First-principles data

PBEsol gives the band of the bend of GeH bonded to Ge and two Si (2 modes per cell) at the reacting site after the step SiH4(g) → SiH3* + H* (at two bonded surface atoms (bare Ge and bare Ge)) on Si(110) surface with all other sites capped by H (A_cell = 1.3 nm²) (remark: not checked against measurements; the product may have lower forms) an IR intensity per cell with the field normal to the surface of 0.8 km/mol.